Formula  Symmetry  experiment  Method  Heat of formation [eV per atom]
hafnium(IV) silicate (HfSiO4)  I-4m2, No. 119  HfSiO4 (hafnon (zircon structure), I41/amd): formation enthalpy -2050.6 kJ/mol (298 K, drop solution calorimetry)  DFT (LDA)  -3.4